Within DFT-r2SCAN, the C_Si–F complex near the interface between SiO2 and the polar faces of 4H-SiC (3.2 Å into the 4H-SiC from interface 1, the Si face, (0001), of 4H-SiC against SiO2) (remark: one site in one model; its depth differs with its charge; the same calculation in HSE06 missed its lab check) is found to have an ε(+1/0) − E_VBM, 4H-SiC of 1.37 eV and an ε(0/-1) − E_VBM, 4H-SiC of 2.23 eV.
the C interstitial near the Al2O3/4H-SiC(0001) interface (2.8 Å into the amorphous Al2O3 from interface 1, the Si face, (0001), of 4H-SiC against Al2O3, bonded to 1 Al + 2 O at charge +2, bonded to 2 Al + 1 H + 1 O at charge -2) was studied in HISS (remark: one site in one model; its rebonding leaves an atom further out short of a bond; the defect moves or rebonds away from this site; the same calculation in HSE06 missed its lab check), where its ε(0/-1) − E_VBM, 4H-SiC equals 2.20 eV.